Crystal  Case  Method  Remark  Result
hydroxylated α-Al2O3(0001) (15.3 bridging OH/nm²)  band of the O-H stretch of hydrogen-bonded OH bonded to two Al (the lower in wavenumber of 2 such; one mode per cell) at the reacting site after the step O-H* + Hf(OMe)4 → O-Hf(OMe)3* + MeOH, in-plane cell area of 1.4 nm²  DFT (PBEsol)  not checked against measurements; the product may have lower forms  per-cell infrared absorption intensity for light polarized normal to the surface 290 km/mol
otherwise H-covered Si(001)-2×1  band of the Si-C stretch of CH bonded to C and Si (mixed with the motion of the slab's own bonds; 2 modes per cell) at the reacting site after the step C2H2(g) → C2H2* (at the two atoms of one dimer (bare Si and bare Si)), 2.4 nm² cell  r2SCAN+rVV10  not checked against measurements; this method's intensities are noisy on Si and Ge, and weak ones by twofold or more; the product may have lower forms  per-cell infrared absorption intensity for light polarized normal to the surface 4.9 km/mol
2×1-reconstructed (100) face of germanium with each row consisting of identically oriented OH–Ge–Ge–H dimers  band of the torsion of OH bonded to Ge (the higher in wavenumber of 2 such; one mode per cell) at the reacting site after the step O-H* + SiMe3(NMe2) → O-SiMe3* + HNMe2, in-plane cell area of 1.3 nm²  r2SCAN+rVV10  not checked against measurements; this method's intensities are noisy on Si and Ge, and weak ones by twofold or more; the product may have lower forms  per-cell infrared absorption intensity for light polarized normal to the surface 3.5 km/mol
hydroxylated α-cristobalite SiO2(101) (single silanols, 4.9 OH/nm²)  band of the antisymmetric Hf-O stretch of O bonded to C and Hf (one mode per cell) at the reacting site after the step O-H* + Hf(OMe)4 → O-Hf(OMe)3* + MeOH, in-plane cell area of 1.6 nm²  DFT (PBEsol)  not checked against measurements; the product may have lower forms; less sure, as it couples to atoms that were held; rough, from few k-points  integrated IR absorption intensity per cell, summed over both in-plane polarisations 280 km/mol
β-Si3N4(0001) with 6.0 NH2 and 6.0 NH per nm²  band of the rock of CH3 bonded to N (the 3rd highest in wavenumber of 4 such; one mode per cell) at the reacting site after the step N-H* + SiMe2(NMe2)2 → N-SiMe2(NMe2)* + HNMe2, 1.5 nm² cell  rev-vdW-DF2  not checked against measurements; the product may have lower forms  per-cell infrared absorption intensity for light polarized normal to the surface 0.0 km/mol
hydroxylated wurtzite ZnO(0001), with 5.6 bridging OH per nm²  band of the bend of OH bonded to three Zn (the higher in wavenumber of 2 such; 9 modes per cell), 1.1 nm² cell  rev-vdW-DF2  not checked against measurements; the slab has an unscreened polarization field  per-cell infrared absorption intensity for light polarized normal to the surface 5.3 km/mol
hydroxylated monoclinic HfO2(-111), with 2.3 terminal OH and 2.3 bridging OH per nm²  band of the bend of OH bonded to two Hf (the higher in wavenumber of 2 such; 2 modes per cell) at the reacting site before the step O-H* + Hf(OMe)4 → O-Hf(OMe)3* + MeOH, 1.3 nm² cell  DFT (PBEsol)  not checked against measurements  per-cell infrared absorption intensity for light polarized normal to the surface 0.7 km/mol
AlN(10-10) surface with each top-layer Al capped by one NH2 and each top-layer N by one H  band of the rock of CH3 bonded to N (mixed with the rock of CH3 bonded to C; skeletal bend at N bonded to two C and Hf; the 3rd highest in wavenumber of 3 such; one mode per cell) at the reacting site after the step N-H* + Hf(NEtMe)4 → N-Hf(NEtMe)3* + HNEtMe, in-plane cell area of 0.9 nm²  DFT (PBEsol)  not checked against measurements; the product may have lower forms; rough, from few k-points  integrated IR absorption intensity per cell, summed over both in-plane polarisations 62 km/mol